Task: estimate the PBEsol result for a Fe dopant on a Ga site (Fe$_\text{Ga}$) in β-gallium(III) oxide (neutral defect on the octahedrally coordinated Ga site, 5 unpaired spins).
Answer: Fe-O bond length (2 nearest O atoms) 1.94 Å, Fe–O bond-stretching force constant (2 nearest O neighbours) 6.4 eV/Å², separation between iron and its 3rd closest neighbouring oxygen atom 1.95 Å, spring constant for stretching between iron and the 3rd closest oxygen atom 5.6 eV/Å², Fe–O distance (4th nearest O atom) 2.07 Å and spring constant along the line from iron to the 4th closest oxygen atom 2.7 eV/Å²

Task: estimate the r2SCAN result for As substituting for Si at the Σ5 (001) twist grain boundary in diamond-cubic Si (substituting on the most open Si site, charge +1, one solute atom per 1.48 nm²) (remark: not checked against measurements; no finite-size charge correction).
Answer: segregation energy from substitutional solution in bulk silicon (negative when the solute is bound) -0.07 eV

Task: estimate the r2SCAN result for an O atom (bonded to 3 Ga at 1.83 to 1.90 Å) in gallium zinc oxide (amorphous, 2 Ga per 1 Zn) (quenched structure 1, no defects) (remark: such values missed their lab check; a learned potential made the glass).
Answer: electric quadrupole coupling constant C_Q of the O-17 nucleus 6.11 MHz and quadrupolar asymmetry 0.14

Task: estimate the LAK on r²SCAN geometries result for an O atom (bonded to 2 In and 2 Zn; 3.65 Å from the defect) at an O vacancy holding one H (charge -1; as H on metal; the missing O was bonded to 4 Zn; nearest metals Zn at 1.3 Å, Zn at 1.7 Å, Zn at 1.7 Å, Zn at 2.8 Å and In at 3.3 Å) in indium zinc oxide (amorphous, 1 In per 3 Zn) (remark: such values missed their lab check; a learned potential made the glass; it may ionize in a larger cell; metals trap two of the electrons, and in HSE06 such forms are almost never as stable as charge +1; includes a lasting rearrangement of the glass).
Answer: electric quadrupole coupling constant C_Q of the O-17 nucleus -1.60 MHz

Q: What does LAK ΔSCF on r²SCAN geometries give for an O atom (of a hydroxyl; neighbours Ga at 1.91 Å (which has 5 O), In at 2.18 Å (5 O); H at 0.973 Å; 0.97 Å from the defect) at interstitial H (charge -1; as a hydroxyl; nearest metals Ga at 2.4 Å, In at 2.8 Å, In at 2.8 Å, Ga at 2.9 Å and Zn at 2.9 Å) in underdense amorphous InGaZnO$_{4}$ of density 5.53 g/cm³ (remark: a learned potential made the glass; it may ionize in a larger cell; metals trap two of the electrons, and in HSE06 such forms are almost never as stable as charge +1; includes a lasting rearrangement of the glass; without the cell's charged background, about 0.2 eV higher per unit of positive charge)?
A: The E$_{B}$(O 1s) − ⟨E$_{B}$(O 1s, defect-free film)⟩ is 1.01 eV.

Task: estimate the a collision-limit estimate on PBE0-D3(BJ) result for the gas-phase reaction WO2(OEt)2 → WO2(OEt) + OEt (remark: not checked against measurements).
Answer: log10 of the upper limit to the high-pressure-limit rate constant (s⁻¹) at 200 °C -27.5, log10 of the upper limit to the high-pressure-limit rate constant (s⁻¹) at 300 °C -19.2 and log10 of the upper limit to the high-pressure-limit rate constant (s⁻¹) at 400 °C -13.4

Task: estimate the r2SCAN result for an O atom (bonded to 2 In, 1 Ga and 1 Zn; 3.99 Å from the defect) at interstitial H (charge -1; as a hydroxyl; nearest metals In at 2.6 Å, In at 2.7 Å, In at 2.7 Å, In at 2.8 Å and In at 2.9 Å) in a-InGaZnO (In:Ga:Zn = 10:1:1) (remark: such values missed their lab check; a learned potential made the glass; it may ionize in a larger cell; metals trap two of the electrons, and in HSE06 such forms are almost never as stable as charge +1).
Answer: electric quadrupole coupling constant C_Q of the O-17 nucleus 3.64 MHz and quadrupolar asymmetry 0.80

Q: What does HSE06 + transition-state theory with a kT/h prefactor give for a Si dangling bond (two O neighbors and one Si neighbor) near the interface between SiO$_{2}$ and Si$_{0.75}$Ge$_{0.25}$(110) pseudomorphically strained to Si (1.4 Å into the amorphous SiO2 from interface 1, total charge -1, reaction: Si-H + H in a bond of the channel → bare Si + H2) (remark: one path at one site in one model; the bonds that change differ from those named; the products have a lower arrangement; this method missed its lab check)?
A: The log10(k$_{reverse}$ [s⁻¹]) at 125 °C, incl. ZPE is 6.0 and the log10(k$_{reverse}$ [s⁻¹]) at 400 °C, incl. ZPE is 9.0.